Computed values

PBEsol, Reuss's bound at 300 K run on orthorhombic CaPd3P (space group Aea2) finished: PBEsol Reuss bulk modulus K_R at 300 K = 108.6 GPa